Crystal; Symmetry; Case; expt.; Functional; Remark; VBM depth below vacuum [eV]
BiSbS₃; Cm; 2D form, 1L nanosheet; -; PBE+D3(BJ); -; 6.21
1T-hafnium diselenide; P3̄m1; 2D form, 2-layer-thick film; -; DFT-LDA; -; 5.54
orthorhombic zinc germanium nitride(010) surface; Pna2₁; film 13.0 angstroms in thickness; -; DFT (PBEsol); -; 6.03
CdSn₅O₆; Pmm2; 2D form, 2-layer-thick film; -; r2SCAN meta-GGA; doubtful; 3.68
2H-aluminum nitride(112̄0) surface; -; film 6.3 angstroms in thickness; AlN (P63mc): ionisation energy = 9.5 eV (air-exposed epitaxial film, unchanged after sputter and anneal, synchrotron ARUPS); DFT (PBE); -; 5.83
SnGeO₄(010) surface; Cmmm; film 13.3 angstroms in thickness; -; HSE06 hybrid DFT; -; 8.58
Sr₂HfTiO₆(100) surface; I4/m; film 8.5 angstroms in thickness; -; DFT (PBE); -; 6.02
wurtzite gallium phosphide(101̄0) surface; P6₃mc; film 13.5 angstroms in thickness; GaP (F-43m): ionisation energy = 5.86 eV; PBE0@PBE; -; 6.01